Computed values

The (101) surface of tetragonal GeP [I4mm] (ending in Ge over P and, on the other side, ending in P over Ge) was studied in r2SCAN, where its mean specific surface energy equals 0.34 J/m^2 and its mean tensile surface stress τ (in-plane average) equals 1.1 N/m.

the tetragonal silver copper gallium selenide AgCuGa2Se4(101) surface [I-4] (Ag-terminated, with Se and Cu beneath and, on the other side, Se-terminated, with Ga beneath) was studied in r2SCAN, where its mean specific surface energy equals 0.41 J/m^2 and its mean tensile surface stress τ (in-plane average) equals 0.0 N/m.